Calculated properties

gas-phase silyl group transfer between MoBr4 and Si2Cl6 producing Mo(SiCl3)Br3 and SiBrCl3 / transition-state theory with Eckart tunneling on PBE0-D3(BJ)//ωB97X-D3(BJ) (remark: not checked against measurements) / log10 of the rate constant in cm³ molecule⁻¹ s⁻¹ (100 °C, high-pressure limit) -39.0 / log10 of the rate constant in cm³ molecule⁻¹ s⁻¹ (200 °C, high-pressure limit) -34.0 / log10 of the rate constant in cm³ molecule⁻¹ s⁻¹ (300 °C, high-pressure limit) -30.8 / log10 of the rate constant in cm³ molecule⁻¹ s⁻¹ (400 °C, high-pressure limit) -28.4
Ge–Ge bond rupture on OH⁻ attack in aqueous medium (germanium represented by the cluster GeH2(GeH3)–GeH3), direct reaction in 1 M etchant without forming an adduct, 2 extra explicit solvent waters / LC-ωPBE-D3(BJ)/SMD//B3LYP-D4 (remark: this method missed its lab check; no saddle was found, so a constrained structure stands in for it) / Gibbs energy of the first transition state relative to the separated reactants (Ge-O forms, Ge-Ge breaks and H transfer, 25 °C) 96.0 kJ/mol
α-quartz SiO2 [P3221], B on Si's site next to Hf on Si's site, charge 0, spin 1/2, about C1 symmetry, nucleus: Si with 4 O at 1.60 to 1.65 Å, 3.02 Å from the atom with the most spin / PBEsol on HSE06 geometries (remark: the isotropic part lacks core polarization) / isotropic ²⁹Si hyperfine coupling a 11.1 MHz / axial ²⁹Si hyperfine coupling b (A∥ = a + 2b) -0.76 MHz
Si2N2O [Cmc21], B on Si's site next to O on N's site, charge +1, spin 1/2, about C1 symmetry, nucleus: B with 1 O at 1.35 Å and 2 N at 1.44 to 1.55 Å, part of the defect, 1.55 Å from the atom with the most spin / r2SCAN on HSE06 geometries / quadrupole coupling eQVzz/h of ¹¹B 3.53 MHz / net spin on the atom (in its Voronoi cell) -0.012 electrons
diamond cubic Si [Fd-3m], Au on Si's site next to interstitial C, net spin 0 μB at charge -1 and 1 μB at charge -2 / HSE (remark: the same atoms are lower as another defect; the spin is unsure; may be a broken-symmetry spin state; from an extrapolated curve; such barriers missed their lab check, and real ones can be far lower) / classical capture barrier from the configuration-coordinate curves (hole capture at charge -2) 2.30 eV
alpha-Al2O3 [R-3c], point defect S_O, charge +1, spin 1/2, about C2 symmetry, nucleus: O with 4 Al at 1.87 to 2.07 Å, 2.69 Å from the atom with the most spin, mean of 2 alike / DD-PBE0 on HSE06 geometries (remark: this charge is never the stable one) / isotropic ¹⁷O hyperfine coupling a -27.7 MHz / axial ¹⁷O hyperfine coupling b (A∥ = a + 2b) -13.6 MHz / quadrupole coupling eQVzz/h of ¹⁷O 2.16 MHz / net spin on the atom (in its Voronoi cell) 0.081 electrons
ZrO2(001) (monoclinic, hydroxylated, bridging OH at 7.5 nm⁻²), surface O atom (bonded to H and 2 Zr, and to Zr of the adsorbate; level with the adsorbate-free surface's top heavy atom) beside the adsorbed product of the step O-H* + ZrCp(NMe2)3 → O-Zr(C5H5)(NMe2)2* + HNMe2, adsorption density 0.93 nm⁻² / r2SCAN+rVV10 (remark: the product may have lower forms) / bond length O-H 0.96 Å / shortest bond length O-Zr 2.19 Å / longest bond length O-Zr 2.34 Å / bond length O-Zr (to the adsorbate) 2.22 Å
O-site Cl dopant in amorphous InGaZnO (In/Ga/Zn = 4/2/3), at the oxygen site whose three bonds to indium measured 2.05, 2.10 and 2.11 Å before defect formation / HSE06 (relaxed in HSE06) (remark: a learned potential made the glass; not checked against measurements; one site in one model; one of its charges may have a lower form; includes a lasting rearrangement of the glass) / transition level below conduction band (+1/-1) -0.91 eV
hexagonal La2O3 [P-3m1], N_O–Si_La center, charge -1, spin 1/2, on the O site with 4 La at a mean 2.39 Å, about C1 symmetry, nucleus: La with 7 O at 2.33 to 2.85 Å, 3.76 Å from the atom with the most spin / DD-PBE0 on HSE06 geometries (remark: this charge is never the stable one; the cell is far too small for this state; the isotropic part lacks core polarization) / isotropic ¹³⁹La hyperfine coupling a 57.7 MHz / axial ¹³⁹La hyperfine coupling b (A∥ = a + 2b) 5.75 MHz
Cl/Si0.5Ge0.5(100)-(2×1) at a coverage of one Cl on each dimer atom, etch step (*Si)2GeCl2 + HCl(g) → (*Si)GeCl3 + *SiH (HCl breaking the Ge-Si back bond; once the site has reacted with 1 HCl), reacting Ge: initial d(Ge-Cl) = 2.17, 2.19 Å, d(Ge-Si) = 2.41, 2.43 Å, 2.43 Å bond broken, 1.22 nm² supercell / r2SCAN+rVV10 (remark: includes the strain of a crowded layer; one random arrangement of the alloy) / Ge-Cl distance at the transition state (a bond that the reaction forms) 2.51 Å / Si-H distance at the transition state (a bond that the reaction forms) 1.96 Å / Cl-H distance at the transition state (a bond that the reaction breaks) 1.43 Å / Ge-Si distance at the transition state (a bond that the reaction breaks) 3.22 Å / lower bound on the transition state's imaginary frequency 465 cm-1
a-InGaO (In:Ga = 1:2), 13 O atoms (those within 4 Å of the defect) at an O vacancy (charge +2; the missing O was bonded to 2 In and 2 Ga; nearest metals Ga at 2.3 Å, In at 2.4 Å, Ga at 2.4 Å, In at 2.4 Å and Ga at 3.3 Å) / r²SCAN (remark: not checked against measurements; a learned potential made the glass; without the cell's charged background, about 0.2 eV higher per unit of positive charge) / mean initial-state O 1s binding-energy shift (relative to the same atoms without the defect) 0.23 eV
Ru(C6H6) on Ru/Si-terminated RuSi(110) (CsCl type) with 14.4 Si/nm² precoverage, simulation cell of 0.97 nm² in the surface plane / rev-vdW-DF2 (remark: this method missed its lab check on clean surfaces; the surface itself rearranges) / formation energy (against Ru(s), CH4(g) and H2(g)) 5.28 eV / change in adsorption energy from the clean surface (positive if weaker) -0.55 eV
a-InZnO (In:Zn = 1:5), Zn atom (bonded to 4 O; 3.99 Å from the defect) at an O vacancy holding one H (charge +1; as H on metal; the missing O was bonded to 4 Zn; nearest metals Zn at 1.9 Å, Zn at 2.0 Å, Zn at 2.1 Å, Zn at 3.1 Å and Zn at 3.1 Å) / r²SCAN (remark: such values missed their lab check; a learned potential made the glass) / quadrupole coupling C_Q of ⁶⁷Zn -15.5 MHz / field-gradient asymmetry η 0.84
Ge(110), with one H on each top Ge atom, etch step (*Ge)(*GeH)2Ge• + CH3F(g) → (*Ge)(*GeH)2GeF + CH3(g) (the dangling bond taking F from CH3F), 1.36 nm² cell / r2SCAN+rVV10 (remark: its k-points omit Γ, so the gap may be too wide) / highest occupied level of the slab (before the step, relative to vacuum) -4.88 eV / lowest unoccupied level of the slab (before the step, relative to vacuum) -4.07 eV / highest occupied level of the slab (after the step, with any gaseous product gone, relative to vacuum) -5.18 eV
a-GaZnO (Ga:Zn = 1:1), Zn atom (bonded to 5 O at 1.96 to 2.34 Å), no defects, quench #4 / LAK on r2SCAN geometries (remark: such values missed their lab check; a learned potential made the glass) / quadrupole coupling C_Q of ⁶⁷Zn 15.1 MHz
NTa [P-6m2], vacancy-assisted Cd migration, substitutional on the N site, paired with a N vacancy, chemical potentials limited by the elemental phases or spontaneous vacancy formation, competing compounds neglected / r²SCAN (remark: this method missed its lab check; may not be converged with the cell's size; a structure wasn't relaxed in its final electronic state; diffusion in real samples may be far faster) / activation energy of diffusion with equilibrium vacancies (Ta-rich) 5.50 eV / activation energy of diffusion with equilibrium vacancies (N-rich) 8.15 eV
a-InZnO (In:Zn = 5:1), O atom (bonded to 4 In; 3.39 Å from the defect) at an O vacancy holding one H (charge +1; as H on metal; the missing O was bonded to 4 In; nearest metals In at 2.0 Å, In at 2.3 Å, In at 2.5 Å, In at 2.9 Å and Zn at 3.4 Å) / r²SCAN (remark: such values missed their lab check; a learned potential made the glass; the sign means little, as η is near 1) / quadrupole coupling C_Q of ¹⁷O 1.41 MHz / field-gradient asymmetry η 0.95
water attack on cluster-modeled InAs (In(OH)2(H2O)-AsH2) with In-As bond rupture in aqueous solution, extra explicit H2O: 6, medium: pure water, reaction: hydrolysis / ωB97M-V/SMD//B3LYP-D4 (remark: this method missed its lab check; the metal has fewer neighbors than in many solids, so may react far more easily than its film; the metal may hold too few waters; ωB97M-V's barriers on metals are below measured ones) / gas-phase electronic part of the Gibbs energy barrier at 25 °C 204.3 kJ/mol / continuum solvation part of the Gibbs energy barrier at 25 °C -89.0 kJ/mol / zero-point part of the Gibbs energy barrier at 25 °C -13.7 kJ/mol / thermal enthalpy part of the Gibbs energy barrier at 25 °C -3.5 kJ/mol / entropic (-TΔS) part of the Gibbs energy barrier at 25 °C 7.0 kJ/mol
an O vacancy with added F near the interface of SiO2 on the polar faces of 4H-SiC, 0.7 Å into the amorphous SiO2 from interface 2, the C face, (000-1), of 4H-SiC against SiO2 / HSE (remark: one site in one model) / net spin moment (charge state +1) 0.00 μB / length of the F atom's shortest bond, to Si (charge state +1) 1.628 Å / intrinsic atomic orbital (IAO) charge of the F atom (charge state +1) -0.50 e
cation-codoped polar orthorhombic HfO2 containing Ca (3.12% of cation sites) and Mo (3.12% of cation sites), zero stress, one Hf30CaMoO64 special quasirandom structure (SQS) / LDA (remark: not checked against measurements) / lattice constant a 5.185 Å / lattice constant b 4.981 Å / lattice constant c 5.004 Å
bare Cu(111), C atom (in C5O5W; bonded to O and W; one of 3 alike) of the adsorbed product of the step W(CO)6 → W(CO)5* + CO*, coverage 1.14 per nm² / PBEsol ΔSCF on r2SCAN+rVV10 geometries (remark: its lab check passed, but had no case like this; the product may have lower forms) / core-level C 1s binding energy (from the Fermi level, calibrated to one measured line) 286.04 eV
zinc-blende AsB, point defect He_i, in the most stable geometry along its diffusion pathway / HSE (remark: not checked against measurements) / relaxation volume (charge 0) 4.6 Å³
NH3* dissociation into NH2* + H* on the Ir(211) surface at an acac coverage of 1.6 nm⁻², 1.82 nm² cell, acac: acetylacetonate / harmonic transition-state theory on rev-vdW-DF2 (remark: this method missed its lab check on clean surfaces' barriers; the layer rearranges into a lower form than its reference; the layer has a lower arrangement that the search missed; counts from the reactant's rearranged layer; the search may have missed a lower arrangement of the layer) / log10 of the forward rate constant in s⁻¹ (200 °C) 2.7 / log10 of the forward rate constant in s⁻¹ (300 °C) 4.5 / log10 of the forward rate constant in s⁻¹ (400 °C) 5.8
antipolar orthorhombic Pbca Hf0.5Zr0.5O2 with a strontium cation fraction of 6.25% and a compensating oxygen-vacancy concentration of 3.12% of O sites, film constrained in plane to the (111) net of the polar phase, biaxially strained by +2%, own lowest-energy orientation, alloy modeled by one Hf15Zr15Sr2O62 SQS / r2SCAN+rVV10 / effective coordination number of O 3.3 / mean bond length of O 2.145 Å
Ta diffusion within the Σ5 symmetric tilt grain boundary with (310) boundary plane and [001] tilt axis in fcc Rh / GGA-PBEsol (remark: the same calculation in r2SCAN missed its lab check) / activation energy including any defect formation (along [001]) 1.74 eV / activation energy including any defect formation (along [1-30]) 1.92 eV / activation energy in the easiest direction minus the bulk's -2.31 eV / activation energy in the easiest direction minus the bulk's, plus the segregation energy -2.53 eV
wurtzite GaN [P63mc], Mn on Ga's site next to Zn on Ga's site, in its lowest form at each charge / r²SCAN (remark: not checked against measurements) / lowest principal value of the elastic dipole (positive if it expands the crystal) (charge -1, Fermi level at the valence band top) -0.4 eV / middle principal value of the elastic dipole (positive if it expands the crystal) (charge -1, Fermi level at the valence band top) 4.6 eV / highest principal value of the elastic dipole (positive if it expands the crystal) (charge -1, Fermi level at the valence band top) 5.9 eV
2H-MoSe2 (P63/mmc) with Zr on 4.17% of the Mo sites (6.7×10²⁰ cm⁻³), bulk layered crystal, periodic array of neutral dopants, at the undoped r2SCAN+rVV10 lattice, no spin-orbit coupling / r2SCAN on r2SCAN+rVV10 geometries (remark: the same calculation in HSE06 missed its lab check) / optical effective mass along c (undoped host with as many holes in rigid bands) 1.34 m_e / optical effective mass perpendicular to c (undoped host with as many holes in rigid bands) 0.893 m_e
a-InZnO (In:Zn = 2:1), Zn atom (neighbours O at 1.94, 1.95 and 2.01 Å; H at 1.66 Å; nearest metal In at 2.94 Å; 1.66 Å from the defect) at an O vacancy with one H 4.4 Å away (charge -1; as H on metal; the missing O was bonded to 2 In and 2 Zn; the metals nearest to the vacant site are In at 1.8 Å, In at 2.0 Å, Zn at 2.2 Å, Zn at 3.2 Å and In at 3.5 Å) / r²SCAN (remark: such values missed their lab check; a learned potential made the glass; the structure isn't a minimum in HSE06; it may ionize in a larger cell; metals trap two of the electrons, and in HSE06 such forms are almost never as stable as charge +1) / quadrupole coupling C_Q of ⁶⁷Zn 16.4 MHz / field-gradient asymmetry η 0.36
polar orthorhombic (Pca21) ZrO2 with Ba on 3.12% of the cation sites and Mo on 3.12% of the cation sites, stress-free, one quasi-random Zr30BaMoO64 cell / HSE06 on r2SCAN+rVV10 geometries (remark: not checked against measurements) / computed band gap (counting any defect levels) 2.97 eV
clean TiN(100), Cl atom (bonded to Ti of the surface) of the adsorbed product of the step WCl5 → WCl4* + Cl*, adsorption density 0.86 nm⁻² / r2SCAN+rVV10 (remark: may be in another magnetic state; the product may have lower forms) / bond length Cl-Ti (to the surface) 2.32 Å / height above the adsorbate-free surface's top heavy atom 2.4 Å
a-InGaZnO4 cooled at a rate of 270 × 10¹² K/s, O atom (bonded to 1 Ga and 2 Zn; 3.00 Å from the defect) at an O vacancy with one H 2.1 Å away (charge -1; as H on metal; the missing O was bonded to 1 Ga and 3 Zn; the metals nearest to the vacant site are Ga at 1.7 Å, Zn at 1.8 Å, Zn at 2.0 Å, Zn at 2.6 Å and Zn at 2.7 Å) / r²SCAN (remark: not checked against measurements; a learned potential made the glass; it may ionize in a larger cell; metals trap two of the electrons, and in HSE06 such forms are almost never as stable as charge +1; includes a lasting rearrangement of the glass; without the cell's charged background, about 0.2 eV higher per unit of positive charge; with the core hole its sign may differ) / initial-state O 1s binding-energy shift (relative to its element's mean in the defect-free film) -0.46 eV / initial-state O 1s binding-energy shift (relative to the same atom without the defect) 0.06 eV
gas-phase reaction ReF6 + H2O2 → Re(OOH)F5 + HF / transition-state theory with Eckart tunneling on ωB97M-V//ωB97X-D3(BJ) (remark: this method missed its lab check on rates; strong spin-orbit coupling is left out) / log10 of the reaction probability per collision (100 °C, high-pressure limit) -13.3 / log10 of the reaction probability per collision (200 °C, high-pressure limit) -11.5 / log10 of the reaction probability per collision (300 °C, high-pressure limit) -10.4 / log10 of the reaction probability per collision (400 °C, high-pressure limit) -9.5